Simulation summary

r2SCAN predicts that the (130) surface of Cd2ZnS3 [Imm2] has a surface energy σ of 0.65 J m-2.

r2SCAN+rVV10 predicts that the (111) surface of Na2LiBe2F7 [P-421m] has a surface energy σ of 0.57 J m-2.

r2SCAN gives the (010) surface of FeTaO4 [P2/c] a surface energy σ of 0.86 J m-2.

r2SCAN+rVV10 predicts that Ca5In2Sb6(110) [Pbam] has a surface energy σ of 0.68 J m-2.

r2SCAN+rVV10 predicts that As4S4(110) [C2/c] has a surface energy σ of 0.16 J m-2.

r2SCAN+rVV10 predicts that the (201) surface of Sr2Ga [C2/m] has a surface energy σ of 0.51 J m-2.

r2SCAN predicts that Ca3Cu4Si4(112) [Immm] has a surface energy σ of 1.17 J m-2.

r2SCAN gives Bi2IrO6(210) [P4_2/mnm] (remark: perhaps lowered by a distortion) a surface energy σ of 0.58 J m-2.

r2SCAN+rVV10 predicts that Sr(OH)Cl(20-21) [P6_3mc] has a surface energy σ of 0.58 J m-2.

r2SCAN+rVV10 gives the (010) surface of Pr2Ga [Pnma] a surface energy σ of 1.07 J m-2.

r2SCAN+rVV10 gives Li2Tl2GeTe4(110) [Fmm2] a surface energy σ of 0.34 J m-2.

r2SCAN gives the (011) surface of V13Re2 [P-1] a surface energy σ of 2.96 J m-2.

r2SCAN gives TaNb12In3(211) [Fm-3] a surface energy σ of 2.20 J m-2.

r2SCAN predicts that KSmO2(10-14) [R-3m] has a surface energy σ of 0.64 J m-2.

r2SCAN predicts that Hf2ZrPb(130) [Cmcm] has a surface energy σ of 1.55 J m-2.

r2SCAN predicts that Rb2PdO2(112) [Immm] has a surface energy σ of 0.61 J m-2.